## Ir3Fe (Cmcm), -1% biaxial strain in the (001) plane
hybrid DFT (HSE06) results
calculated band gap: 0.00 eV

## SbPS (P4/nmm), on the lattice of SbPSe
HSE12 results
calculated band gap: 0.00 eV